Simulation summary

| Formula | Case | Theory | Remark | ΔE_B(Ga 2p) with respect to the pristine-film Ga average [eV] |
|---|---|---|---|---|
| amorphous phase of In-Ga-Zn-O with 1:4:1 cation stoichiometry | Ga atom (neighbours O at 1.81, 1.87, 1.93, 2.03 and 2.05 Å; nearest metal Ga at 2.88 Å; 2.51 Å from the defect) at interstitial H (charge +1; as a hydroxyl; nearest metals Ga at 2.5 Å, Ga at 2.5 Å, Ga at 2.8 Å, Ga at 2.8 Å and In at 3.0 Å) | r2SCAN ΔSCF | not checked against measurements; a learned potential made the glass; without the cell's charged background, about 0.2 eV higher per unit of positive charge | -0.20 |